Simulation summary

CsCu3O2 [P-3m1], at 300 K by DFT-r2SCAN → 50% thermal conductivity accumulation frequency 57 cm⁻¹, 90% thermal conductivity accumulation frequency 174 cm⁻¹